Computed values

| Compound | Case | Method | Remark | Result |
|---|---|---|---|---|
| α-cristobalite SiO₂(101) with single silanols (one OH per surface Si) at 4.9 per nm² | reaction O-Cu(dmap)* + H2O → O-Cu(OH)* + Hdmap (co-reactant's ligand exchange; following O-H* + Cu(dmap)2 → O-Cu(dmap)* + Hdmap; the grafted Cu is bonded to one O and one OH of the surface; dmap = 1-dimethylamino-2-propoxo), lateral cell area of 1.63 nm² | transition-state theory on r2SCAN+rVV10 | this method missed its lab check on barriers; the products lie above the transition state; the reference surface relaxed to a lower form | log10 k (s⁻¹) for barrier crossing from the adsorbed state, 300 °C 5.1; log10 k (s⁻¹) for barrier crossing from the adsorbed state, 400 °C 6.2 |
| otherwise adsorbate-free Si₀.₅Ge₀.₅(001) 2×1 surface, epitaxially strained to Si (−2.0%) | reaction Al(CH3)2* → AlCH3* + CH3* (decomposition of an adsorbed fragment; the group's CH3 moves to a surface Si atom that is three or more bonds from its site, and its Al atom bonds to a surface Si atom that is two bonds from its site) at the two atoms of one dimer (Si-Al(CH3)2 and Si-CH3), lateral cell area of 2.36 nm² | transition-state theory on rev-vdW-DF2//r2SCAN+rVV10 | r2SCAN+rVV10 missed its lab check on barriers; a state with two lone dangling bonds may have a lower, spin-polarized form; one random arrangement of the alloy; the surface rearranged as it relaxed | log10 of the rate coefficient in s⁻¹ for crossing the barrier from the path's starting point at 400 °C 8.9; log10 of the rate coefficient in s⁻¹ for crossing the barrier from the path's starting point at 600 °C 9.7; log10 of the rate coefficient in s⁻¹ for crossing the barrier from the path's starting point at 800 °C 10.2; log10 of the rate coefficient in s⁻¹ for crossing the barrier from the path's starting point at 1000 °C 10.6 |